First-principles data

Formula; Symmetry; Method; Remark; net magnetization [μB/atom]
RhTi7Si8O28; C2; r²SCAN+U; the magnetic order is undecided; 0.02
orthorhombic Ca23MnHf4O32; Cmmm, no. 65; r²SCAN0; the magnetic order is undecided; 0.08